Calculated properties

[r2SCAN+rVV10] Na2Ti8Os5Rh4 (I4/mmm): total magnetic moment per atom = 0.00 μB per atom
[r2SCAN meta-GGA] La2C2Te (C2/m), element: C: average C 1s screening shift = -1.24 eV